First-principles data

Within PBEsol, Cu2GaN2I in I-4m2 is found to have a D(E) averaged from about 0.2 eV below to about 0.2 eV above EF of 0.385 states/eV per atom.
monoclinic IrAgCdSn in No. 4 (+0.8% biaxial strain in the (100) plane) was studied in PBE, where its unit-cell parameter a equals 5.194 Å, its lattice constant b equals 5.421 Å, its length of lattice vector c equals 5.587 Å, its density ρ equals 11.33 g cm⁻³, its avg. NN distance rNN equals 2.725 Å and its shortest Ag nearest-neighbour distance equals 2.742 Å.
Within HSE06@PBE, orthorhombic SiCN₂H₅BrCl₂ in No. 25 is found to have a calculated electronic band gap of 1.91 eV.
rhombohedral Sc₂InGaO₆ in No. 146 was studied in PBEsol, where its electron effective mass m* equals 0.46 m_0.
Within PBE+D3(BJ), trigonal SbNbS₄ in No. 156 is found to have a formation energy of -0.62 eV per atom.
Within EAM (force field), trigonal CoAgAl in No. 156 (remark: without LO-TO splitting) is found to have a maximum zone-center phonon frequency (no LO-TO splitting) of 277 1/cm.
Within revPBE, cubic perovskite CaCoO₃ (at 12 GPa) is found to have a D(E) averaged from about 0.2 eV below to about 0.2 eV above EF of 0.633 states/eV per atom, a spin polarisation of the electronic states near the Fermi level of -76.99 % and a largest atomic spin magnetic moment of 1.727 μ_B.
cubic BaPbFeBiO₆ in No. 216 (spins alternating (001) planes) was studied in PBEsol, where its largest atomic spin magnetic moment equals 2.651 μ_B and its energy relative to the ferromagnetically initialized state equals -43.00 meV per Fe atom.